With PET-OMat-S (machine-learned potential), we obtain for a (111)-oriented surface of cubic Co3 Fe1 (Pm-3m, No. 221) (6.0 Å thick film) a specific surface energy of 2.17 J/m2.
With DFT-LDA, we obtain for a (11-20)-oriented surface of CuPt-ordered In0.5Ga0.5Sb (6.6 Å thick film) a specific surface energy of 0.58 J/m2.
Calculations on a (100)-oriented surface of MnP-type WP (11.5 Å thick film) with PET-OMat-S (machine-learned potential) yield a specific surface energy of 2.14 J/m2.
With PET-MAD-S 1.6 (machine-learned potential), we obtain for a (001)-oriented surface of orthorhombic Ba1 N2 Si1 (Cmce, No. 64) (7.7 Å thick film) a specific surface energy of 1.45 J/m2.